Rb2SiF2Cl4 in C2/m
functional: DD-PBE0
calculated electronic band gap: 8.23 eV

CaZrGeO5 in C2/c, -0.8% biaxial strain in the (001) plane
functional: optB86b-vdW
calculated electronic band gap: 3.99 eV

Al2PSb in Pmc21, +1% biaxial strain in the (001) plane
functional: HSE06
calculated smallest valence-to-conduction band gap at the same k-point: 1.437 eV

indium gallium oxide (In3GaO6) in R3
functional: optB88-vdW
calculated electronic band gap: 1.47 eV

cesium zinc phosphide (CsZnP) in P-6m2
functional: LAK
harmonic average of the effective mass of holes over crystal directions: 0.285 m₀

Y4CuAg3Sn2 in Cm
functional: HISS
average DOS within approximately ±0.4 eV of the Fermi level: 0.524 states/eV per atom

lead cadmium tin antimonide (PbCdSn2Sb4) in I-4, +1.6% biaxial strain in the (001) plane, other dimensions held
functional: PET-OMat-S (machine-learned potential)
softest optical mode frequency at q = 0 (negative if unstable): 25.76 cm-1

Au2BrI in P-421m, +1% uniaxial strain along [110]
functional: rVV10
softest optical mode frequency at q = 0 (negative if unstable): 20.59 cm-1

KCd2BO3BrCl in R3, on the lattice of RbCd2BO3BrCl
functional: MACE-MPA-0 (machine-learned potential)
remark: without LO-TO splitting
highest phonon wavenumber at q = 0 (without LO–TO splitting): 1176 cm-1

gamma′-Ni3Al in Pm-3m, +1.2% biaxial strain in the (110) plane
functional: PBEsol
magnetic moment: 0.18 Bohr magnetons per atom
measured: unstrained Ni3Al (L12, Pm-3m): saturation moment per atom = 0.0575 μB

thallium palladium mercury chloride (Tl2PdHgCl6) in C2/m, +3% shear strain between [001] and [010]
functional: LDA
elastic strain energy: 0.806 meV per atom
stress in shear: 0.357 GPa

hafnium zirconium nitride (Hf3ZrN4) in Cmmm
functional: r2SCAN+rVV10
ΔEf: -2.08 eV atom⁻¹